compound	space group	functional	remark	energy of mixing from In2PSb and In2AsSb in the P3m1 structure [meV/atom]
In6AsP2Sb3	P31m	PBE0	doubtful: it includes the strain energy of another functional's geometry	-1.047